[DD-RSH-CAM] niobium sulfide NbS₃ [P2₁/c, monoclinic], P-for-S substitution, Wyck. 4e, frac. coords [0.13, 0.07, 0.92]: (+1/0) CTL above the VBM = 0.46 eV, (+1/0) CTL below the CBM = 0.66 eV, (0/−1) CTL above the VBM = 0.94 eV, (0/−1) CTL below the CBM = 0.18 eV